Calculated properties

| formula | symmetry | case | functional | remark | result |
|---|---|---|---|---|---|
| CoMo5Ta6 (001) surface | Immm, no. 71 | 20.2-Å-thick slab | DFT (PBEsol) | - | surface energy per unit area 3.10 J m⁻² |
| Cd4O8TiZr | P222_1, no. 17 | - | DFT (r2SCAN) | - | mh* (harmonic average over directions) 1.604 m₀; median optical transition energy E_med 6.998 eV; enthalpy of mixing ΔH_mix from the P4322 end members Cd2TiO4 and Cd2ZrO4 4.260 meV/atom |
| BaAsP2 | P-1 | - | TPSS | doubtful: it includes the strain energy of another functional's geometry | enthalpy of mixing ΔH_mix from the C2/m end members BaP3 and BaAs3 14.90 meV/atom |
| Pt5RhY2 | Pbam, no. 55 | H_i^{0} defect, 32-atom supercell | HSE03 | - | density of states N(E) averaged over approximately EF ± 0.4 eV 0.625 states/eV per atom |
| NiRh7 | Fm-3m, no. 225 | Cu_Ni defect, substituted fraction x = 1/4 | PBEsol+DMFT | - | largest local d moment surviving at long times in the paramagnet 0.388 μB; maximum instantaneous local moment of a d shell 1.321 μB |
| As4La2ScZr | P2/m, no. 10 | V_La^{0} defect (site 2 of 2), 32-atom cell, chemical potentials of the pure elements | rev-vdW-DF2 | doubtful: it includes the strain energy of another functional's geometry | defect formation energy 4.58 eV |
| TiSiNbGe3 | C2 | (100) surface, 6.4 Å film | rev-vdW-DF2 | doubtful: it includes the strain energy of another functional's geometry | surface energy per unit area 1.70 J m⁻² |
| MgMoO6Sc2 | R3, no. 146 | Mg_Sc^{0} defect (site 1 of 2), 40-atom supercell | HSE12 | - | theoretical largest energy gap near the Fermi level 2.238 eV; theoretical E_gap (HOMO-LUMO) 0.000 eV; net spin magnetization integrated over the cell 7 μB; maximum atom-resolved spin moment 1.262 μB |